Computed values

Task: estimate the PBEsol result for GeSnTa6 (space group Pm-3) ((001) in-plane biaxial strain of +0.5%).
Answer: density 15.05 g/cm³, mean distance to the nearest neighbour 2.653 Å, shortest distance from Ge to its first shell of neighbours 2.892 Å, longest distance from Ge to its first shell of neighbours 2.908 Å and strain normal to the (001) plane -0.463 %